Simulation summary

hybrid DFT (HSE06) predicts that FeB-type hafnium monosilicide ((100) in-plane biaxial strain of +1.5%) (remark: without LO-TO splitting) has a top zone-centre optical mode of 392 cm^-1.